formula	space group	system	theory	mean distance to the closest neighbouring atom [Å]	extent of the slab's atomic coordinates along the surface normal [Å]	minimum interatomic distance [Å]
SrAg2Te2	No. 164	(10-11) face, slab thickness = 14.2 Å	HSE06	2.922	11.73	2.777